Simulation summary

orthorhombic Lu2Ni2In [Cmmm, #65], with the a axis shorter than b by r2SCAN (remark: not checked against measurements) -> ρ₀λ product along a (constant mean free path approximation) 9.67 ×10⁻¹⁶ Ω m², ρ₀λ product along b (constant mean free path approximation) 28.8 ×10⁻¹⁶ Ω m², resistivity–mean free path product for transport along c, constant-λ approximation 11.4 ×10⁻¹⁶ Ω m², ρλ averaged over directions at constant λ 13.3 ×10⁻¹⁶ Ω m²
wurtzite gallium nitride [P63mc, #186], Ir_Ga center, in its lowest form at each charge by r2SCAN (remark: not checked against measurements) -> lowest eigenvalue of the elastic dipole tensor in charge state 0 (positive for lattice expansion) 1.9 eV, second-largest principal component of the elastic dipole tensor for charge state 0 (positive if the defect expands the lattice) 6.5 eV, largest principal value of the elastic dipole tensor in charge state 0 (positive for lattice expansion) 9.8 eV
the reaction Ru(CH2CHCHCH2)(PhEt)* → Ru(cyclo[C(CHCH3)CHCHCHCHCH])(CH2CHCHCH2)* + H* on Ru(0001) precovered with 5.0 O per nm², 1.59 nm² cell, PhEt: ethylbenzene by harmonic transition-state theory on rev-vdW-DF2 (remark: this method missed its lab check on clean surfaces' barriers; a pose with a barely broken bond is lower; an adsorbed state may be short-lived; may be too fast, as any rise to the separated fragments isn't counted) -> log10 of the forward rate coefficient in s⁻¹ at 200 °C 10.2, log10 of the forward rate coefficient in s⁻¹ at 300 °C 10.8, log10 of the forward rate coefficient in s⁻¹ at 400 °C 11.2
Mn-for-Si substitution at the CSL interface of tetragonal WSi2(110) and TiN(111) (Ti-terminated), one solute atom per 0.71 nm², matched at 4:9 surface cells, rotated by 0.2°, TiN strained by 1.2% and 0.4% by PBEsol (remark: the same calculation in r2SCAN missed its lab check; an idealized interface, with no sites tried inside the TiN; the conductor would break within itself first) -> solute-induced change in the work of separation per solute atom in the Rice-Wang model, solute on the TiN side after fracture (negative = embrittling) 1.66 eV
Ca-doped polar orthorhombic Hf0.75Zr0.25O2 (Pca2₁) with Ca on 6.25% of cation sites and charge-compensating vacancies on 3.12% of O sites, stress-free, one quasi-random Hf23Zr7Ca2O62 cell, uniform polarization reversal through the tetragonal structure by r2SCAN+rVV10 (remark: the tetragonal structure is distorted) -> mean anion–cation relative displacement 0.493 Å, effective charge of an anion over its travel -1.96 e
Si dangling bond (backed by two Si and one O) with added F near the interface of SiO2 on Si0.75Ge0.25(001) strained to Si, 0.8 Å into the Si0.75Ge0.25 from interface 2 by HSE06 (remark: one site in one model; shallow levels aren't counted; a lower structure may be missing) -> stable charge from the valence band maximum to the conduction band minimum of Si0.75Ge0.25 0.00 e
O vacancy near the HfO2/Ga-terminated GaAs(001) interface, 5.7 Å into the amorphous HfO2 from interface 2, the lower cation-terminated (001) face of GaAs against HfO2, at a site bonded to 3 Hf by TASK (remark: one site in one model; one charge is only metastable; not converged with the cell's size; the same calculation in HSE06 missed its lab check) -> ε(+1/0) − E_VBM, GaAs 3.16 eV
monoclinic hafnium oxide [P21/c, #14], (Y_Hf–Ti_Hf) defect complex, in its lowest form at each charge by DD-r2SCAN (remark: the pair may not be bound; its two charges lie on unlike sites or axes; not checked against measurements) -> transition level ε(2-/3-) measured from the VBM 5.97 eV, rate of change with pressure of E_T − E_V for the (-2/-3) level 41 meV/GPa, pressure coefficient of the energy separation from the (-2/-3) level up to the CBM -34 meV/GPa
Al(111) with no preadsorbed species, band of the symmetric N-C stretch of CH3 bonded to N (mixed with the rock of CH3 bonded to N; one mode per cell) at the reacting site after the step SiMe3(NMe2) → SiMe3* + NMe2*, 1.1 nm² cell by r2SCAN+rVV10 (remark: such values missed their lab check in r2SCAN+rVV10; the product may have lower forms) -> harmonic frequency ω 972 1/cm, harmonic band position after H → D exchange 833 1/cm
TiO2:Al (rutile, 2 Al_Ti + 1 V_O in 8 f.u.), lowest arrangement found, (110) film strained 50% of the way to the lattice of SnO2, space group P1, the ideal rutile cell's axes a ≤ b by r2SCAN+rVV10 (remark: not checked against measurements; the film keeps a shear from its dopants' order) -> lattice parameter along the a axis 4.533 Å, cell parameter along the b axis 4.541 Å, cell length c 3.078 Å
a shorted capacitor of wurtzite Al0.67Sc0.33N (0001) between Mo(110) electrodes, 8 cation planes thick, ordered alloy with zigzag chains of the rarer cation, bcc Mo strained to fit the film, single domain, with Ti in place of the metal of the electrode's first plane at its top interface, polarized away from the top interface by LDA on r2SCAN+rVV10 geometries (remark: not checked against measurements) -> out-of-plane internal field E_int in the film (positive if parallel to the polarization) 4.7 MV/cm
fcc Rh Σ9 (221)[1-10] symmetrical tilt grain boundary with Ru impurity, one solute atom per 0.87 nm² by r2SCAN (remark: this method missed its lab check) -> energy change on moving the solute from a substitutional site in bulk Rh to the most stable segregation site -0.05 eV